{"compound": "purple plague (AuAl₂)", "system": "(311) slab, 12.7 Å thick film", "method": "DFT (PBEsol)", "work function [eV]": 4.65}
{"compound": "Ca₂Pd₆As₃", "space_group": "P31m", "method": "DFT (r2SCAN)", "lattice constant a [Å]": 7.353, "lattice constant c [Å]": 4.348}